Calculated properties

With HSEsol, we obtain for the (1 0 1) surface plane of tetragonal CoNi₂Ga₃ in P4/mmm (10.7 Å thick film) a calculated band gap of 0.00 eV.
With rMS-RPBEl, we obtain for the (1 0 1) surface plane of tetragonal Ni₃AuZn₂ in P4/mmm (8.0 Å thick film) a calculated band gap of 0.00 eV.
With HISS, we obtain for rhombohedral Fe₂RuB₃ in R32 a calculated band gap of 0.00 eV.
With HSE06 hybrid DFT, we obtain for the (1 0 0) surface plane of tetragonal Ag₂CuSnSe₄ in I4̄2m (11.4 Å thick film) a calculated band gap of 0.00 eV.
With r2SCAN meta-GGA, we obtain for orthorhombic VW₂Fe₄Ga in Pmmm (remark: doubtful) a calculated band gap of 0.00 eV.
As measured, bulk GeO2 (rutile, P42/mnm) has a band gap of 4.68 eV. Calculations on the (0 0 1) surface plane of monoclinic GeO₂ in C2/m (10.6 Å thick film) with HSE06 hybrid DFT yield a calculated band gap of 4.62 eV.
Measurements on Cu2HgGeS4 (high-temperature orthorhombic, Pmn21) find a band gap of 1.6 eV. Calculations on stannite Cu2HgGeS4 in I-42m with HSE06 hybrid DFT yield a calculated band gap of 1.13 eV.
Calculations on the (1 0 0) surface plane of tetragonal In₂GaTe₃ in I4/mmm (4.3 Å thick film) with DFT (PBEsol) yield a calculated band gap of 0.00 eV.